Computed values

Q: What does r²SCAN give for Mg2AlO2(BO3) (P2/m)?
A: The clamped-ion permittivity ε_∞ computed with the r2SCAN functional is 2.90.